First-principles data

r²SCAN with semicore states run on amorphous InGaZnO4 (cooled at 270 K/ps), O atom (bonded to 2 In and 1 Ga at 1.81 to 2.14 Å), defect-free, quenched sample 6 (remark: such values missed their lab check; a learned potential made the glass) finished: nuclear quadrupole coupling constant C_Q of ¹⁷O = 4.77 MHz